Formula; Symmetry; Theory; Interband ε2 at 0.5 eV; Interband ε2 at 0.75 eV; Interband ε2 at 1 eV; Interband ε2 at 1.25 eV; Interband ε2 at 1.5 eV; Interband ε2 at 2 eV
Zr2RhAu3; No. 99; r²SCAN; 32; 20; 18; 12; 12; 18